First-principles data

the Zr$_{3}$CoNi$_{2}$Al$_{3}$(10$\bar{1}$0) surface in P$\bar{6}$2m, hexagonal (5.9 Å thick) was studied in DFT-r2SCAN, where its ⟨d$_{NN}$⟩ equals 2.487 Å, its slab thickness between the outermost nuclei equals 4.456 Å and its minimum interatomic distance equals 2.351 Å.